Calculated properties

| Formula | Space group | Case | Theory | Remark | Result |
|---|---|---|---|---|---|
| tetragonal Rh6MnW | P4/mmm | - | DFT (r2SCAN) | - | density of states within about 0.4 eV of the Fermi level 0.786 states/eV per atom; spin polarisation near the Fermi level 18.72 %; largest spin moment on one atom 3.887 μB |
| tetragonal PtNi5W2 | P-4m2 | far configuration | hybrid DFT (HSE06) | doubtful: the average over energy may be far from the value at the Fermi level itself, and can even change the other way | density of states within about 0.4 eV of the Fermi level 0.296 states/eV per atom |
| quadruple perovskite Cu3Cr4YO12 | - | W_Cr, 1 out of 8 | DFT (r2SCAN) | doubtful | density of states within about 0.4 eV of the Fermi level 0.234 states/eV per atom; spin polarisation near the Fermi level 87.78 %; net spin moment of the cell 12 μB; largest spin moment on one atom 2.298 μB |
| triclinic Sn3Ge4Si5 | P1 | v_Ge^× (site 4 of 4), 24-atom host supercell | LAK | - | density of states within about 0.4 eV of the Fermi level 0.176 states/eV per atom |
| triclinic Sn2Au3Sr | P-1 | v_Sn^× (8-fold site), 24-atom host supercell | hybrid DFT (HSE06) | - | density of states within about 0.4 eV of the Fermi level 0.288 states/eV per atom |
| cubic BiGaZr6 | Pm-3 | Sc_Zr, 1 out of 24 | DFT (r2SCAN) | - | density of states within about 0.4 eV of the Fermi level 1.123 states/eV per atom |
| trigonal Ga2V3TaC2 | P3m1 | Fe_V (site 1 of 3), 8.33% Fe doping | DFT (r2SCAN) | - | density of states within about 0.4 eV of the Fermi level 0.516 states/eV per atom; spin polarisation near the Fermi level -4.91 %; largest spin moment on one atom 2.550 μB |
| ScCu4Al | F-43m | Ga substituting for Al, 1 in 4 | hybrid DFT (HSE06) | - | density of states within about 0.4 eV of the Fermi level 0.212 states/eV per atom |
| tetragonal Mg3Si2 | P4/mbm | - | r2SCAN+SOC | - | density of states within about 0.4 eV of the Fermi level 0.263 states/eV per atom |
| orthorhombic Bi3SbSeTe5 | Imm2 | - | DFT (r2SCAN) | - | density of states within about 0.4 eV of the Fermi level 0.554 states/eV per atom |
| tetragonal AuPt6Cr | P4/mmm | Zn_Pt (next to 4 Au and 8 Pt), 1 out of 24 | DFT (r2SCAN) | - | density of states within about 0.4 eV of the Fermi level 0.972 states/eV per atom; spin polarisation near the Fermi level 26.49 %; net spin moment of the cell 10.52 μB; largest spin moment on one atom 2.929 μB |
| hexagonal ZrLa3Sb5 | P6_3/mcm | v_Sb^× (7-fold site), 36-atom host supercell | r2SCAN+rVV10 | - | density of states within about 0.4 eV of the Fermi level 0.293 states/eV per atom |
| tetragonal Cu2La4O | I4/mmm | - | hybrid DFT (HSE06) | - | density of states within about 0.4 eV of the Fermi level 0.684 states/eV per atom |
| tetragonal Al3NiPtRh | P4mm | Zn_Al (next to 5 Al, 4 Ni and 4 Pt), 1 out of 12 | DFT (r2SCAN) | - | density of states within about 0.4 eV of the Fermi level 0.372 states/eV per atom |
| cubic InAgNi4 | F-43m | v_Ag^×, 24-atom host supercell | DFT (PBEsol) | not the ground state; doubtful | density of states within about 0.4 eV of the Fermi level 1.094 states/eV per atom |
| Ti3VC3 | Cmcm | neutral Ti interstitial, 28-atom cell | DFT (PBEsol) | doubtful: the average over energy may be far from the value at the Fermi level itself, and can even change the other way | density of states within about 0.4 eV of the Fermi level 0.450 states/eV per atom |
| monoclinic Pd4Ru3 | C2/m | - | DFT (r2SCAN) | - | density of states within about 0.4 eV of the Fermi level 1.177 states/eV per atom |
| trigonal In3Ni2 | P-3m1 | Cu_Ni, 1 out of 12 | hybrid DFT (HSE06) | - | density of states within about 0.4 eV of the Fermi level 0.258 states/eV per atom |
| Mo3Ta3S5NSe6 | - | nanosheet, dopants close together | DFT-LDA | doubtful: the cells may differ in a second way, such as a distortion that only some of them made, so their differences needn't come from the stated change | density of states within about 0.4 eV of the Fermi level 0.429 states/eV per atom |
| cubic AlW3 | Pm-3n | - | DFT (PBEsol) | - | density of states within about 0.4 eV of the Fermi level 0.390 states/eV per atom |
| Sr4Cu3Ga | Pmm2 | neutral Sr vacancy (next to 6 Cu, 1 Ga and 6 Sr), 32-atom cell | hybrid DFT (HSE06) | - | density of states within about 0.4 eV of the Fermi level 0.551 states/eV per atom |
| trigonal ZnPd6La2 | P-3m1 | B_i^×, 27-atom host supercell | SOGGA11 | - | density of states within about 0.4 eV of the Fermi level 0.328 states/eV per atom |
| Ti2Mo8Ge3Si3 | P1 | neutral Ge vacancy (next to 2 Ge and 8 Mo), 32-atom cell | DFT (r2SCAN) | - | density of states within about 0.4 eV of the Fermi level 0.534 states/eV per atom |
| rhombohedral In3Au3Sb | R-3 | - | HSE12s | - | density of states within about 0.4 eV of the Fermi level 0.318 states/eV per atom |
| hexagonal AlNb2HfC2 | P6_3/mmc | - | N12 | - | density of states within about 0.4 eV of the Fermi level 0.323 states/eV per atom |
| Pt5Pd3 | R-3m | - | DFT (PBEsol) | - | density of states within about 0.4 eV of the Fermi level 1.582 states/eV per atom |
| tetragonal Al4PdPt3Ca2 | P-4m2 | - | v2-sregTM | - | density of states within about 0.4 eV of the Fermi level 0.485 states/eV per atom |
| Co2PtNi3 | Amm2 | neutral Pt vacancy, 36-atom cell | DFT (r2SCAN) | - | density of states within about 0.4 eV of the Fermi level 1.047 states/eV per atom; spin polarisation near the Fermi level -71.91 %; net spin moment of the cell 38.76 μB; largest spin moment on one atom 2.096 μB |
| Ca2Rh4Sn3Sb | P-4m2 | neutral Sn vacancy (4-fold site), 30-atom cell | rSCAN | - | density of states within about 0.4 eV of the Fermi level 0.503 states/eV per atom |
| trigonal In3NiRh2 | P-3m1 | - | hybrid DFT (HSE06) | - | density of states within about 0.4 eV of the Fermi level 0.405 states/eV per atom |
| hexagonal Al4CoRuSc3 | P-6 | - | DFT (PBEsol) | - | density of states within about 0.4 eV of the Fermi level 0.588 states/eV per atom |
| D024 Pt3Ti | P6_3/mmc | Lu_Ti (site 2 of 2), 1 out of 8 | MS-B86bl | - | density of states within about 0.4 eV of the Fermi level 0.448 states/eV per atom |